Calculated properties

Crystal, Space group, Case, Theory, Remark, Result, observed
rhombohedral LaCsTe2, "R3m, No. 160", -2.4% uniaxial strain along [11-20], DFT-PBEsol, -, theoretical band gap 1.50 eV, -
Mg6ZnO7, R-3m, -, PET-MAD-S 1.6 (machine-learned potential), -, bulk modulus 163 GPa, -
tetragonal AlIn2AsSb2, "I-4m2, No. 119", -, DFT-PBEsol, -, energy of formation -0.12 eV/atom, -
orthorhombic PtCoB2, "Amm2, No. 38", on the lattice of CoNiB2, MACE-MPA-0 (machine-learned potential), -, lowest optical phonon at the zone centre (negative if imaginary) 163.7 cm⁻¹, -
white tin (Sn), -, -0.5% uniaxial strain along [001], DFT (LDA), -, "density of states within about 0.2 eV of the Fermi level 0.488 states/eV per atom; mean Fermi velocity 12.46 10⁵ m/s; energy relative to the unstrained cell 0.210 meV/atom; uniaxial stress, positive in tension -0.376 GPa", -
monoclinic AgBSe2, "Cc, No. 9", -, N12-SX, -, theoretical band gap 1.83 eV, -
monoclinic Pd2Mg3Ca2, "C2/m, No. 12", -, DFT-r2SCAN, -, lattice constant a 10.58 Å; lattice constant b 4.293 Å; lattice constant c 7.675 Å; density 3.809 g/cm³; mean distance to the nearest neighbour 2.826 Å; β of the conventional cell 113.8 °, -
monoclinic NiCo7Ti4, "P2/m, No. 10", -, HSE03, -, volume 11.8 Å³/atom, -
CrAl2Ga2, Fmmm, -, DFT (LDA), -, theoretical band gap 0.00 eV, -
tetragonal NiCo2YB, "P4/mmm, No. 123", on the lattice of YRh2NiB, r2SCAN+rVV10, -, net moment 0.58 μB/atom, -
MgGeSe3, R-3, -, DFT-PBEsol, -, bulk modulus 61 GPa, -
monoclinic AgYSrSe3, "C2/m, No. 12", -, mBEEF, -, hole mass (harmonic mean over directions) 0.431 m_e, -
Sr2ZrTiO6, C2/m, +0.8% biaxial strain in the (001) plane, r2SCAN+D3(BJ)-ATM, -, lowest optical phonon at the zone centre (negative if imaginary) 47.86 cm⁻¹; mean electronic relative permittivity 4.839; long-wavelength refractive index (mean over directions) 2.200, -
AgCd2InS4, I-42m, -4.5% biaxial strain in the (001) plane, PET-OMat-S (machine-learned potential), -, "energy relative to the unstrained cell 16.25 meV/atom; mean in-plane stress, positive in tension -2.294 GPa", -
rhombohedral Pt2Nb3Ta3, "R32, No. 155", -, TM, -, volume 17.1 Å³/atom, -
orthorhombic HgGe2Sn2Te5, "Imm2, No. 44", -, PET-OMAD-S (machine-learned potential), without LO-TO splitting, top optical phonon 133 cm-1, -
tetragonal MgSe, "P42/mnm, No. 136", "+1.6% biaxial strain in the (100) plane, other dimensions held", G0W0+BSE, -, refractive index at 589 nm with excitons 2.194, unstrained MgSe (phase not stated): refractive index 2.48 (at 589 nm)
antifluorite Mg2Si, -, "+2% biaxial strain in the (111) plane, other dimensions held", N12, -, lowest optical phonon at the zone centre (negative if imaginary) 247.3 cm⁻¹, -
rhombohedral HfTeHBr, "R3m, No. 160", -, DD-RSH-CAM+SOC, -, theoretical smallest direct gap 2.483 eV, -
rhombohedral InGa4P2Bi3, "R3m, No. 160", -, DFT-HSE06, -, energy of formation -0.12 eV/atom, -
orthorhombic CdBe2SSe2, "Cmc21, No. 36", on the lattice of Be2ZnSSe2, GW (G0W0@r2SCAN), -, theoretical smallest direct gap 4.253 eV, -
MgCdSeTe, R3m, -, PBEsol on HSE06 bands with spin–orbit coupling, -, electron mobility at 300 K (along c) 479.3 cm²/(V s); hole mobility at 300 K (mean over directions) 85.10 cm²/(V s); hole mobility at 300 K (in the basal plane) 122.7 cm²/(V s); hole mobility at 300 K (along c) 9.827 cm²/(V s), -
tetragonal HgPt2Fe, "P4/mmm, No. 123", on the lattice of FePt2Zn, DFT-HSE06, -, theoretical band gap 0.00 eV, -
monoclinic SnGeSi4, "Cm, No. 8", -, PET-OMat-S (machine-learned potential), -, energy of formation 0.07 eV/atom, -
cubic ZnMg3O4, "Pm-3m, No. 221", -1.5% uniaxial strain along [111], DFT-HSE06, -, theoretical band gap 4.24 eV, -
MnRuAs4, P2/m, -, vdW-DF-cx, -, net moment 0.17 μB/atom, -
orthorhombic Sn3TiO8, "Immm, No. 71", -, DFT-HSE06, -, highest zone-centre vibration of the computed cell 786.3 cm⁻¹; energy of mixing from SnO2 and TiO2 in the P42/mnm structure 24.54 meV/atom, -
Li2CuBi, F-43m, -, DFT-PBEsol, without LO-TO splitting, top optical phonon 332 cm-1, -
CsCl-type TlLi, -, -, DFT-PBEsol, -, density of states within about 0.2 eV of the Fermi level 0.334 states/eV per atom; mean Fermi velocity 13.20 10⁵ m/s; shear modulus (Hill average) 18.75 GPa; Young's modulus (Hill average) 47.21 GPa; elastic constant C11 46.83 GPa; elastic constant C12 25.57 GPa, -
SrAg2GaGe, Imm2, -, PET-OMat-S (machine-learned potential), without LO-TO splitting, top optical phonon 179 cm-1, -
cubic InLa2Ge, "Fm-3m, No. 225", -, DFT-PBEsol, -, volume 27.4 Å³/atom, -
cubic In3BN4, "P-43m, No. 215", -, DFT-PBEsol, -, bulk modulus 172 GPa, -